formula & space group & system & functional & result \\
\hline
In2TeS2 & Imm2 & - & PBE & N(E) within ~0.4 eV of E$_{F}$ 0.159 states/eV per atom; mixing energy relative to In$_{2}$Te$_{3}$ and In$_{2}$S$_{3}$ in the Imm2 structure 16.55 meV atom⁻¹; highest zone-center phonon frequency of the computed cell 275.6 cm⁻¹ \\
α-SnO & - & Ga$_\text{Sn}$ defect, under -0.75% of biaxial strain in the (001) plane, 1 in 16 & vdW-DF-C09 & N(E) within ~0.4 eV of E$_{F}$ 0.097 states/eV per atom \\
In$_{2}$PSb & R3m, rhombohedral & - & SCAN & N(E) within ~0.4 eV of E$_{F}$ 0.046 states/eV per atom \\
Nb$_{4}$TaVC$_{2}$N$_{4}$ & Cm, monoclinic & - & AM05 & N(E) within ~0.4 eV of E$_{F}$ 0.479 states/eV per atom \\